First-principles data

Calculations on an isolated [0001] nanowire with a diameter of 1.18 nm, made of MoP [P-6m2] (longitudinal transport at 300 K, one 24-atom Mo12P12 unit per period) with DFT (r2SCAN) (remark: not checked against measurements; magnetic here, unlike the bulk, perhaps spuriously; functionals differ widely on its moments; another spin state competes; another spin state is nearly tied, and may conduct very differently) yield an electrical conductivity normalized to the bulk value for the same constant relaxation time of 0.447 and a percentage of ballistic conductance from the spin channel that dominates transport of 50 %.
Calculations on a pair made of a substitutional Na impurity at the Cu site and interstitial H in Cu2O [Pn-3m] (charge +1, C1 symmetry, atom: the defect's H, with 1 O and 1 Na as neighbours) with DFT (r2SCAN) (remark: the structure may be metastable in r2SCAN) yield a largest wavenumber from the one-atom partial Hessian (rest of the lattice frozen) of 3268 cm^-1, an Einstein-oscillator wavenumber ν̃_E for one atom vibrating along its second-stiffest axis in an otherwise rigid lattice of 835 cm^-1 and a ν̃_E (softest axis, all other atoms fixed) of 686 cm^-1.